MnAl6 (Cmcm) by SCAN -> near-Fermi-level density of states (DOS, window half-width ≈ 0.4 eV) 0.299 states/eV per atom
NbV3O8 (Cmmm, #65), point defect Vac_O× (site 2 of 3), 24-atom cell by PBEsol -> near-Fermi-level density of states (DOS, window half-width ≈ 0.4 eV) 0.507 states/eV per atom, spin polarisation near the Fermi level 46.48 %, total magnetic moment per cell 9.114 Bohr magnetons, largest atomic spin magnetic moment 1.622 Bohr magnetons
TiCoNi2Si2 (Pmc21), neutral Si vacancy (next to 1 Co, 4 Ni and 4 Ti), 24-atom cell by PBE -> near-Fermi-level density of states (DOS, window half-width ≈ 0.4 eV) 0.805 states/eV per atom
Fe5Si3 (P6_3/mcm, #193), point defect Co_Fe (8-fold site), 1 in 20 by r2SCAN -> near-Fermi-level density of states (DOS, window half-width ≈ 0.4 eV) 0.617 states/eV per atom, spin polarisation near the Fermi level -54.83 %, total magnetic moment per cell 34.57 Bohr magnetons, largest atomic spin magnetic moment 2.170 Bohr magnetons
ruthenium dioxide (RuO2) (P4_2/mnm, #136) by PW91 -> near-Fermi-level density of states (DOS, window half-width ≈ 0.4 eV) 0.643 states/eV per atom
C14 zirconium dialuminide, point defect Cd_Al (site 1 of 2), 1 in 24 by PBEsol -> near-Fermi-level density of states (DOS, window half-width ≈ 0.4 eV) 0.414 states/eV per atom
FeCoNi (Imm2) by PBE -> near-Fermi-level density of states (DOS, window half-width ≈ 0.4 eV) 1.083 states/eV per atom, spin polarisation near the Fermi level -50.79 %, largest atomic spin magnetic moment 2.492 Bohr magnetons
Nb5Se4 (I4/m, #87), point defect V_Nb× (12-fold site), 27-atom cell by GFN1-xTB (tight binding) -> near-Fermi-level density of states (DOS, window half-width ≈ 0.4 eV) 1.388 states/eV per atom
ordered GeS0.5Se1.5, point defect V_Se× (site 3 of 3) in a sheet, 36-atom cell by PBE+D3 -> near-Fermi-level density of states (DOS, window half-width ≈ 0.4 eV) 0.212 states/eV per atom
LaIrSi3 (I4mm), neutral Ir vacancy, 45-atom cell by r2SCAN -> near-Fermi-level density of states (DOS, window half-width ≈ 0.4 eV) 0.308 states/eV per atom
rock-salt ZrN (Fm-3m), P substituting for N, 1 in 16 by AM05 -> near-Fermi-level density of states (DOS, window half-width ≈ 0.4 eV) 0.328 states/eV per atom
Mo3CoB3 (Cmcm, #63) by LDA -> near-Fermi-level density of states (DOS, window half-width ≈ 0.4 eV) 0.473 states/eV per atom
Hf4CNS2 (P-3m1, #164), point defect V_N×, 32-atom cell by PBE -> near-Fermi-level density of states (DOS, window half-width ≈ 0.4 eV) 0.348 states/eV per atom
NbSiC2 (P3m1, #156), point defect N_C (site 1 of 6), 16.7% N by PBE -> near-Fermi-level density of states (DOS, window half-width ≈ 0.4 eV) 0.404 states/eV per atom
Si5C (Imm2, #44), point defect V_C×, 30-atom cell by GFN1-xTB (tight binding) (remark: doubtful: the average over energy may be far from the value at the Fermi level itself, and can even change the other way) -> near-Fermi-level density of states (DOS, window half-width ≈ 0.4 eV) 0.166 states/eV per atom
WTiMo2S8 (P-6m2, #187) by r²SCAN+D3(BJ) -> near-Fermi-level density of states (DOS, window half-width ≈ 0.4 eV) 0.140 states/eV per atom